DFT results

With r2SCAN+rVV10, we obtain for Y$_4$SnSbSe$_2$ (P2/m) a formation energy from the elements of -1.6 eV atom⁻¹.